Computed values

* Be2Mg3Se2Te3 (space group R3m): SCAN+rVV10 hole effective mass (harmonic mean over directions) 0.482 m₀